{"formula": "Cs3O4Re", "sg": "I-42m", "case": "(1 0 0)-oriented surface, 13.4 Å slab", "xc": "r²SCAN", "surface energy per unit area [J m-2]": 0.28}